PET-MAD-S 1.6 (machine-learned potential) predicts that AlZr3P [Cmcm] has an isotropic shear modulus μ (Hill approximation) of 48.92 GPa, an E_Hill of 128.5 GPa, a polycrystalline Poisson's ratio ν (Hill average) of 0.313, a longitudinal sound speed in the polycrystalline material of 5.802 km s⁻¹, an aggregate shear-wave velocity V_S of 3.027 km s⁻¹ and an elastic Debye temperature θ_D of 367.7 K.
PET-OMat-S (machine-learned potential) gives Cu2AgPTe4 [Ama2] an isotropic shear modulus μ (Hill approximation) of 10.94 GPa, an E_Hill of 30.38 GPa, a maximum zone-centre phonon frequency ω_max of the modelled cell of 270.4 cm⁻¹, an energy relative to the I-42m ordering of 58.88 meV per atom, a polycrystalline Poisson's ratio ν (Hill average) of 0.389 and a longitudinal sound speed in the polycrystalline material of 3.214 km s⁻¹.
MACE-MPA-0 (machine-learned potential) predicts that ordered Cs0.5K1.5S [Fmmm] has an isotropic shear modulus μ (Hill approximation) of 7.87 GPa, an E_Hill of 20.34 GPa, a maximum zone-centre phonon frequency ω_max of the modelled cell of 180.1 cm⁻¹, an energy relative to the P-4m2 ordering of -0.394 meV per atom, a polycrystalline Poisson's ratio ν (Hill average) of 0.292 and a longitudinal sound speed in the polycrystalline material of 3.422 km s⁻¹.
LDA predicts that SnS2 [P42/nmc] has an isotropic shear modulus μ (Hill approximation) of 17.39 GPa, an E_Hill of 45.13 GPa, a C11 of 111.9 GPa, a C12 of 10.56 GPa and a C13 of 24.90 GPa.
SevenNet-0 (machine-learned potential) gives Ni5MnFe2 [Pmmm] an isotropic shear modulus μ (Hill approximation) of 50.80 GPa, an E_Hill of 136.3 GPa, a polycrystalline Poisson's ratio ν (Hill average) of 0.341, a longitudinal sound speed in the polycrystalline material of 4.977 km s⁻¹, an aggregate shear-wave velocity V_S of 2.442 km s⁻¹ and an elastic Debye temperature θ_D of 364.8 K.
SevenNet-0 (machine-learned potential) predicts that CsH3Cd2S2O10 [C2/m] (remark: doubtful: it relaxed to a cell whose proportions differ from the given one's by over 8%) has an isotropic shear modulus μ (Hill approximation) of 9.77 GPa, an E_Hill of 24.24 GPa, a polycrystalline Poisson's ratio ν (Hill average) of 0.241, a longitudinal sound speed in the polycrystalline material of 2.798 km s⁻¹, an aggregate shear-wave velocity V_S of 1.635 km s⁻¹ and an elastic Debye temperature θ_D of 220.0 K.
PET-OMat-S (machine-learned potential) gives Sn5Ti3 [Pmmm] an isotropic shear modulus μ (Hill approximation) of 36.77 GPa, an E_Hill of 95.90 GPa, a polycrystalline Poisson's ratio ν (Hill average) of 0.304, a longitudinal sound speed in the polycrystalline material of 4.294 km s⁻¹, an aggregate shear-wave velocity V_S of 2.278 km s⁻¹ and an elastic Debye temperature θ_D of 272.2 K.
PET-MAD-S 1.6 (machine-learned potential) gives GaB4N3P2 [R3m] an isotropic shear modulus μ (Hill approximation) of 129.8 GPa, an E_Hill of 325.0 GPa, a C11 of 353.3 GPa, a C12 of 181.4 GPa, a C13 of 79.49 GPa and a C33 of 595.5 GPa.
PET-OMat-S (machine-learned potential) predicts that IrRh4Mo3 [Cmm2] has an isotropic shear modulus μ (Hill approximation) of 115.6 GPa, an E_Hill of 301.5 GPa, a polycrystalline Poisson's ratio ν (Hill average) of 0.304, a longitudinal sound speed in the polycrystalline material of 5.710 km s⁻¹, an aggregate shear-wave velocity V_S of 3.029 km s⁻¹ and an elastic Debye temperature θ_D of 411.5 K.
PET-OMat-S (machine-learned potential) predicts that CuPt8 [I4/mmm] (lattice fixed to that of Rh8Cu) has an isotropic shear modulus μ (Hill approximation) of 95.71 GPa, an E_Hill of 264.5 GPa, a C11 of 532.6 GPa, a C12 of 253.3 GPa, a C13 of 333.6 GPa and a C33 of 444.6 GPa.
MACE-MPA-0 (machine-learned potential) gives Zn5MgSe6 [R3] an isotropic shear modulus μ (Hill approximation) of 22.75 GPa, an E_Hill of 59.89 GPa, a C11 of 88.27 GPa, a C12 of 43.81 GPa, a C13 of 32.23 GPa and a C33 of 95.94 GPa.
MACE-MPA-0 (machine-learned potential) predicts that HgLi2SiSe3Te [Cc] has an isotropic shear modulus μ (Hill approximation) of 11.74 GPa, an E_Hill of 30.82 GPa, a maximum zone-centre phonon frequency ω_max of the modelled cell of 418.3 cm⁻¹, an energy relative to the Cm ordering of -7.821 meV per atom, a polycrystalline Poisson's ratio ν (Hill average) of 0.313 and a longitudinal sound speed in the polycrystalline material of 3.028 km s⁻¹.
PET-OMat-S (machine-learned potential) predicts that ordered Ba0.5Ca1.5ZnNAs [Pm] has an isotropic shear modulus μ (Hill approximation) of 29.41 GPa, an E_Hill of 74.53 GPa, a polycrystalline Poisson's ratio ν (Hill average) of 0.267, a longitudinal sound speed in the polycrystalline material of 4.644 km s⁻¹, an aggregate shear-wave velocity V_S of 2.617 km s⁻¹ and an elastic Debye temperature θ_D of 309.8 K.
PBEsol gives FeSrSb2O6 [R3] (lattice fixed to that of CaFeSb2O6) an isotropic shear modulus μ (Hill approximation) of 25.98 GPa, an E_Hill of 69.93 GPa, a C11 of 214.5 GPa, a C12 of 143.7 GPa, a C13 of 83.50 GPa and a C33 of 48.84 GPa.
PET-OMat-S (machine-learned potential) gives InTa8 [I4/mmm] (remark: doubtful: the cell is unstable against strain in DFT) an isotropic shear modulus μ (Hill approximation) of 56.35 GPa, an E_Hill of 152.1 GPa, a C11 of 211.1 GPa, a C12 of 155.1 GPa, a C13 of 139.9 GPa and a C33 of 220.6 GPa.
SevenNet-0 (machine-learned potential) predicts that MgHf4N2Te [P-6m2] has an isotropic shear modulus μ (Hill approximation) of 40.41 GPa, an E_Hill of 109.5 GPa, a C11 of 190.8 GPa, a C12 of 90.27 GPa, a C13 of 101.4 GPa and a C33 of 162.5 GPa.